Calculated properties

Q: What does DFT (r2SCAN) give for Sn₂Au₂TiCa [I-42d, #122]?
A: The net magnetization is 0.00 μB/atom.

Q: What does r2SCAN+rVV10 give for Ga₂In₂SiTe₄ [P-4, #81]?
A: The net magnetization is 0.00 μB/atom.

Task: estimate the hybrid DFT (HSE06) result for In₂Cd₃HgAs₂S₄ [Pmn2₁, #31].
Answer: net magnetization 0.00 μB/atom

Task: estimate the r2SCAN+rVV10 result for Be₅Te₄S [Cc, #9].
Answer: net magnetization 0.00 μB/atom

Task: estimate the r2SCAN+rVV10 result for Rb2SnBr2F2 [Pnma].
Answer: net magnetization 0.00 μB/atom

Q: What does DFT (r2SCAN) give for ThGa₂BeN₄ [P3₁21, #152]?
A: The net magnetization is 0.00 μB/atom.

Q: What does DFT (r2SCAN) give for AlCr₄ [R-3m, #166]?
A: The net magnetization is 0.00 μB/atom.

Task: estimate the DFT (r2SCAN) result for AlGaY [P-6m2, #187].
Answer: net magnetization 0.00 μB/atom

Task: estimate the r2SCAN+U result for VBO₄ [I-4, #82].
Answer: net magnetization 0.00 μB/atom

Q: What does DFT (r2SCAN) give for Y6Ni2Rh [Immm]?
A: The net magnetization is 0.00 μB/atom.

Q: What does rev-vdW-DF2 give for BiPbBaTlAsF₅ [R3m, #160]?
A: The net magnetization is 0.00 μB/atom.

Q: What does DFT (r2SCAN) give for L21 SnPd₂Tm (remark: 4f moments left out)?
A: The net magnetization is 0.00 μB/atom.